Computed values

RPBE on r2SCAN geometries predicts that a germanium-for-tungsten substitution (GeW) in hexagonal WC (#187) (remark: not checked against measurements) has a solution energy of Ge relative to bulk Ge and bulk W of 5.35 eV.

LDA predicts that perovskite-type CaTiO₃ containing 1 K on Ca sites and 1 Nb on Ti sites per 8 formula units (single SQS, zero stress, space group P1, pseudocubic axes with a ≤ b ≤ c) (remark: not checked against measurements; the perovskite cell's tilts and polarity may come from its cation order) has a mean metal–anion–metal bridging angle between octahedra of 155.0 degrees and a maximum deviation of the cell angles from 90° of 0.9 degrees.

HSE06 on r2SCAN geometries predicts that interstitially incorporated In in amorphous Y₂O₃ (ground-state site in each structural model, averaged over models) (remark: not checked against measurements; a learned potential made the glass) has a (3+/+) transition level above the valence band of 2.89 eV and a (+/0) donor level above the valence band of 4.37 eV.

rev-vdW-DF2 predicts that SiH₂I on the Si-terminated (101̄2) surface of TaSi₂ precovered with 7.9 Br/nm² (surface cell area 1.53 nm²) (remark: this method missed its lab check on clean surfaces; the surface itself rearranges; the layer rearranges into a higher form than its reference, and a lower one may exist; an adsorbed state may be short-lived; the layer has a lower arrangement that the search missed; may include a further rebuilding of the surface) has an energy of formation from SiH₄(g), HI(g) and H₂(g) of -0.52 eV and a change in adsorption energy relative to the clean surface (positive = weaker binding) of 1.26 eV.

HSE06 predicts that Cd on Ga's site next to Fe on Ga's site in wurtzite GaN (P63mc) (charge -1, spin 5/2, about Cs symmetry, nucleus: Fe with 4 N at 1.90 to 1.99 Å, part of the defect and with the most spin) (remark: transition-metal guests' couplings missed their lab check; the orbital term is left out, and may be large) has an isotropic component of the ⁵⁷Fe A tensor of -15.2 MHz and a ⁵⁷Fe dipolar hyperfine parameter A_dip (A∥ = A_iso + 2A_dip) of -0.21 MHz.

r2SCAN gives an iridium-for-molybdenum substitution (IrMo) in cubic Mo₃Si (#223) (element-rich limits at μi = μi(pure element) or where a vacancy formation energy reaches zero, other compounds neglected) (remark: not checked against measurements) a solution energy of Ir under Mo-rich conditions, relative to bulk Ir of 0.85 eV and a solution energy of Ir under Si-rich conditions, relative to bulk Ir of 0.41 eV.

DD-PBE0 on r2SCAN geometries gives interstitially incorporated Ag in amorphous LaAlO₃ (defect charge +1, ensemble average over cells) (remark: not checked against measurements; a learned potential made the glass) a barrier to diffuse 10 Å from its lowest-energy site of 2.01 eV.

r2SCAN gives a Ga atom (with a share of the trapped electrons; neighbours O at 1.89, 1.90 and 1.97 Å; nearest metal Ga at 2.43 Å; 1.75 Å from the defect) at an O vacancy holding one H (charge -1; as H on metal; the missing O was bonded to 3 Ga; nearest metals Ga at 1.2 Å, Ga at 1.8 Å, Ga at 2.8 Å, Ga at 2.9 Å and Zn at 3.5 Å) in amorphous GaZnO_x (Ga/Zn = 2/1) (remark: a learned potential made the glass; metals trap two of the electrons) a gain ΔNs in sphere-integrated s-state occupation, referenced to the same atom in the defect-free system of 0.12.

HSE06 gives the silicon–yttrium complex (SiAl–YAl) in 2H-AlN (lowest-energy configuration for each charge state) (remark: not checked against measurements) a (+/0) donor level above the valence band of 5.22 eV, a rate of change with pressure of ET − EV for the (+1/0) level of 10 meV/GPa and a pressure coefficient of the energy separation from the (+1/0) level up to the CBM of 33 meV/GPa.

r2SCAN predicts that cubic BAs (#216) (sheared along [100] on (001), cell otherwise free to relax) has a bond distance r_B–As (bond with the largest elongation, shear strain 17.5%) of 2.174 angstrom, a bond distance r_B–As (bond with the largest elongation, shear strain 21%) of 2.193 angstrom, a bond distance r_B–As (bond with the largest elongation, shear strain 24.5%) of 2.217 angstrom, a bond distance r_B–As (bond with the largest elongation, shear strain 28%) of 2.240 angstrom, a bond distance r_B–As (bond with the largest elongation, shear strain 31.5%) of 2.263 angstrom and a bond distance r_B–As (bond with the largest elongation, shear strain 35%) of 2.287 angstrom.

rev-vdW-DF2 predicts that F adsorbed on Mo(100) (1.3 × 10¹⁴ F atoms/cm², lowest-energy position) has a ν_min(F) (lowest of 3 modes, fixed host) of 121 cm-1, a middle of the three vibrational frequencies of F (host atoms fixed) of 174 cm-1 and a F local vibrational mode (LVM) frequency, highest of three, host frozen of 388 cm-1.

harmonic transition-state theory on rev-vdW-DF2 predicts that the reaction Ni(CH2CHCH2)(Cp)* → Ni(Cp)* + CH2CHCH2* on Si-terminated NiSi2(111) precovered with 5.2 CH3 per nm² (1.15 nm² cell) (remark: this method missed its lab check on clean surfaces' barriers; DFT didn't follow the whole path; may be too fast, as any rise to the separated fragments isn't counted) has a base-10 logarithm of the forward reaction rate constant in s⁻¹ at 200 °C of 8.4, a base-10 logarithm of the forward reaction rate constant in s⁻¹ at 300 °C of 9.4, a base-10 logarithm of the forward reaction rate constant in s⁻¹ at 400 °C of 10.1 and a base-10 logarithm of the reaction probability per incident gas molecule at 300 °C, if not blocked by the layer of -4.0.

r2SCAN with HSE06 band edges predicts that a palladium-for-hafnium substitution (PdHf) in ordered Hf₀.₅Zr₀.₅O₂ (#65) (remark: less sure for a partly filled d or f shell; the host's gap may be too narrow) has a (2−/3−) triple acceptor level above the valence band of 4.01 eV, a (2−/3−) triple acceptor level below the conduction band of 1.28 eV, a (3−/4−) transition level above the valence band of 4.26 eV and a (3−/4−) transition level below the conduction band of 1.04 eV.

TASK predicts that N-on-O substitution close to the Al₂O₃/GaN(0001) heterointerface (1.1 Å from interface 1 into the amorphous Al₂O₃ layer, Ga-polar GaN(0001) in contact with a-Al₂O₃, site with 2 Al, 1 Ga nearest neighbours) (remark: one site in one model; includes a wider rearrangement of the stack; its depth differs with its charge; the same calculation in HSE06 missed its lab check) has an effective electron correlation energy, U_eff, of the defect in charge state +1 of -1.93 eV and an effective electron correlation energy, U_eff, of the defect in charge state 0 of 2.79 eV.

TASK on r2SCAN geometries gives AlAs (space group F-43m) doped with 3.4×10²⁰ cm⁻³ S occupying 1.56% of the As sublattice (neutral dopants on a regular lattice, r2SCAN cell of the dopant-free crystal, SOC off) (remark: not checked against measurements) an EF − EC (rigid-band approximation, undoped host at the same electron concentration) of 0.231 eV and an electronic density of states at EF from the undoped band structure, rigidly filled with the same number of conduction electrons of 2.4e+21 per eV per cm³.

harmonic transition-state theory on rev-vdW-DF2 gives the elementary step cyclo[CH(SiCl₃)CHCHCHCH]* → cyclo[CH(SiCl₂)CHCHCHCH]* + Cl* on ZrSi₂(021) with Si termination (lattice setting c < a < b) (remark: this method missed its lab check on barriers; DFT didn't follow the whole path) a base-10 logarithm of the forward reaction rate constant in s⁻¹ at 200 °C of 0.0, a base-10 logarithm of the forward reaction rate constant in s⁻¹ at 300 °C of 2.1, a base-10 logarithm of the forward reaction rate constant in s⁻¹ at 400 °C of 3.6, a common logarithm of the rate constant of the back reaction in s⁻¹ per site, at 300 °C and unit coverages of -5.3 and a log10 of the reaction probability per gas-surface collision at 300 °C of -4.3.

HSE06 gives an O vacancy with added 2 F near the interface of monoclinic HfO2(001) on amorphous SiO2 (0.6 Å into the amorphous SiO2 from interface 1) (remark: one site in one model; not checked against measurements) an Eb relative to 2 free F atoms (positive if bound), at fixed charge q = +2 of 4.68 eV, an Eb relative to 2 free F atoms (positive if bound), at fixed charge q = +1 of 8.35 eV, an Eb relative to 2 free F atoms (positive if bound), at fixed charge q = 0 of 10.89 eV, an Eb relative to 2 free F atoms (positive if bound), at fixed charge q = -1 of 10.78 eV, an Eb relative to 2 free F atoms (positive if bound), at fixed charge q = -2 of 11.77 eV and a binding energy (positive if bound) relative to 2 free F atoms (Fermi level at the VBM of monoclinic HfO2) of 4.68 eV.

r2SCAN predicts that a Zn atom (bonded to 4 O; 2.70 Å from the defect) at interstitial H (charge -1; as a hydroxyl; nearest metals Zn at 2.7 Å, In at 2.7 Å, In at 3.1 Å, Zn at 3.2 Å and Ga at 3.3 Å) in amorphous 1:4:1 indium-gallium-zinc oxide (remark: such values missed their lab check; a learned potential made the glass; metals trap two of the electrons, and in HSE06 such forms are almost never as stable as charge +1) has a ⁶⁷Zn C_Q of -21.7 MHz and an EFG tensor asymmetry of 0.88.

PBEsol gives the band of the symmetric C-H stretch of CH3 bonded to Si (2 modes per cell) at the reacting site after the step O-H* + SiMe3(NEt2) → O-SiMe2(NEt2)* + CH4 on amorphous SiO₂ with a surface OH density of 4.1 nm⁻² (cell area 1.5 nm²) (remark: not checked against measurements; one small patch, and a learned potential made the glass; the product may have lower forms; rough, from few k-points) an IR intensity per cell summed over both in-plane directions of 7.4 km/mol.

HSE06 + a hydrogenic model with r2SCAN's band mass gives a boron-for-oxygen substitution (BO) in orthorhombic ordered Mg₀.₅Zn₀.₅O (#26) (ordered alloy, 2a site coordinated by 2 Mg and 2 Zn at an average distance of 1.98 Å) (remark: the host's gap may be too narrow) a (+/0) donor level above the valence band of 3.78 eV and a (+/0) donor level below the conduction band of 0.08 eV.

r2SCAN predicts that Nb solute at the (112̄1)[11̄00] symmetrical tilt grain boundary in hcp Ru (site of lowest segregation energy, one solute atom per 0.84 nm²) has a minimum Nb-Ru distance from the solute of 2.58 angstrom, a Bader charge of the Nb solute of 1.31 e and a Nb solute Voronoi volume of 14.3 Å^3.

PBEsol on r2SCAN geometries gives dissolved Be in Hf (P63/mmc) (remark: the same calculation in r2SCAN missed its lab check on differences between solutes) an equilibrium vacancy-mechanism diffusion activation energy Q, measured from its lowest-energy site of 3.25 eV.

r2SCAN predicts that an O atom (neighbours Ga at 1.83 Å (which has 4 O), Ga at 1.93 Å (5 O), Ga at 1.94 Å (5 O)) in amorphous Ga-Zn oxide (Ga:Zn = 5:1) (defect-free, quenched sample 8) (remark: not checked against measurements; a learned potential made the glass) has an initial-state oxygen 1s core-electron binding energy minus its mean value in the film without defects of -0.37 eV.

PBEsol predicts that the band of the Ti-Cl stretch of Cl bonded to Ti (mixed with the Ti-O stretch of OH bonded to Ga and Ti; the higher in wavenumber of 2 such; one mode per cell) at the reacting site after the step O-H* + TiCl4 → O-TiCl3* + HCl on amorphous InGaZnO₄ with a surface OH density of 6.9 nm⁻² (cell area 1.2 nm²) (remark: not checked against measurements; one small patch, and a learned potential made the glass; the product may have lower forms; rough, from few k-points) has an IR intensity per cell summed over both in-plane directions of 14 km/mol.

HISS gives tin-site rhenium in cassiterite (tin dioxide) (total spin moment of 1 μB in the +2 charge state and 2 μB in the +1 charge state) (remark: such values missed their lab check) a Franck–Condon relaxation energy in charge state +2 after a vertical transition from charge state +1 of 0.98 eV, a Huang-Rhys parameter for charge state +2, from the relaxed geometry of charge state +1 of 17, an effective harmonic phonon energy of the q = +2 potential energy curve in the +2/+1 configuration coordinate diagram of 52 meV, a Franck–Condon relaxation energy in charge state +1 after a vertical transition from charge state +2 of 0.94 eV, a Huang-Rhys parameter for charge state +1, from the relaxed geometry of charge state +2 of 17 and an effective harmonic phonon energy of the q = +1 potential energy curve in the +2/+1 configuration coordinate diagram of 51 meV.

RPBE//rev-vdW-DF2 gives the reaction SiH3CH3* → CH3* + SiH3* on Co/Si-terminated CoSi(100) precovered with 6.8 CH3 per nm² (surface cell area 1.17 nm²) (remark: the layer rearranges into a higher form than its reference, and a lower one may exist) a reverse reaction barrier with respect to separately adsorbed products of 0.93 eV and a transition-state energy referenced to the vapor-phase reactant of 2.34 eV.

RPBE ΔSCF on r2SCAN+rVV10 geometries predicts that a C atom (in C6H18N3Ti; bonded to 3 H and N; one of 6 alike) of the adsorbed product of the step Ti(NMe2)4 → Ti(NMe2)3* + NMe2* on bare Cu(100) (coverage 0.99 per nm²) (remark: its lab check passed, but had no case like this; the product may have lower forms; the hole is probably overscreened in this small cell; a charge-transfer final state, so the main line may lie higher) has a C 1s binding energy (referenced to the Fermi level, calibrated to one measured line) of 286.23 eV.

RPBE on r2SCAN+rVV10 geometries gives ferroelectric orthorhombic (Pca2_1) HfO₂(001) sandwiched between short-circuited Si-terminated WSi₂(001) electrodes (8 cation planes thick, tetragonal WSi2 strained to fit the film, abrupt single-domain model, polarization counted from cubic fluorite) (remark: not checked against measurements) an out-of-plane electric field in the film (negative when opposite to the polarization) of 5.4 MV/cm.

r2SCAN+rVV10 predicts that the reaction O-H* + O-Zn(OH)* → (O)2Zn* + H2O (condensation; following O-H* + ZnMe2 → O-ZnMe* + CH4 and then O-ZnMe* + H2O → O-Zn(OH)* + CH4; the grafted Zn is bonded to one O and two OH of the surface) on hydroxylated α-Al₂O₃ (0001) with a bridging OH density of 15.3 nm⁻² (1.37 nm² supercell) has a TS bond length of the new H-O bond of 1.24 angstrom, a TS bond length of the scissile O-H bond of 1.23 angstrom, a TS bond length of the scissile Zn-O bond of 1.95 angstrom and a saddle-point imaginary-mode frequency (lower bound) of 703 cm-1.

DD-RSH-CAM predicts that a silver-for-gallium substitution (AgGa) in luzonite Ga₀.₇₅Al₀.₂₅As (alloy with ordered site occupancies) (remark: a charge may not be stable; less sure for a partly filled d or f shell) has a (+/0) donor level above the valence band of 0.00 eV, a (+/0) donor level below the conduction band of 1.89 eV, a (0/−) acceptor level above the valence band of 0.43 eV, a (0/−) acceptor level below the conduction band of 1.46 eV, a (−/2−) double acceptor level above the valence band of 0.80 eV and a (−/2−) double acceptor level below the conduction band of 1.10 eV.

r2SCAN gives a Ga atom (bonded to 5 O; 3.71 Å from the defect) at interstitial H (charge -1; as H on metal; nearest metals Ga at 1.7 Å, In at 1.8 Å, Ga at 2.3 Å, In at 2.8 Å and Ga at 3.6 Å) in amorphous InGaO_x (In/Ga = 1/5) (remark: not checked against measurements; a learned potential made the glass; usually not the lowest form at this charge; without the cell's charged background, about 0.2 eV higher per unit of positive charge; with the core hole its sign may differ) an initial-state gallium 1s core-electron binding energy minus its mean value in the film without defects of 0.57 eV and a Ga 1s binding energy shift in the initial-state approximation, relative to the same atom without the defect of -0.20 eV.

LDA predicts that wurtzite AlN with Zn on 8.33% of the cation sites and Ti on 8.33% of the cation sites ((0001) film at +2% biaxial strain, one quasi-random Al40Zn4Ti4N48 cell, lowest unconstrained path found for polarization reversal in 48 formula units) (remark: not checked against measurements) has a ΔEsw (switching barrier) of 72.7 meV per formula unit.